## In2AsP (space group P-4m2), -1.2% biaxial strain in the (001) plane
GW (G₀W₀@PBE) results
calculated electronic band gap: 0.62 eV